formula & space group & system & functional & E$_f$ [eV/atom] & observed \\
\hline
NiAs-type BiNi & - & - & r²SCAN+rVV10 & 0.00 & formation enthalpy = -7.8 kJ/mol \\
LiNb3O8 & P21/c & - & HSE06 & -2.72 & - \\
WZnBa$_2$O$_6$ & Fm$\bar{3}$m, cubic & - & r²SCAN+rVV10 & -2.78 & - \\
IrSbTe & P213 & - & r2SCAN & -0.48 & - \\
Nb6PtCu & Pm-3 & - & r2SCAN & -0.21 & - \\
W$_8$MgBa$_7$O$_{32}$ & P1, triclinic & no spin & B3LYP & -2.85 & - \\
SnCdCu$_2$Te$_2$S$_2$ & Fmm2, orthorhombic & - & r2SCAN & -0.35 & - \\
In$_3$YSe$_6$ & R3, rhombohedral & - & r2SCAN & -1.00 & - \\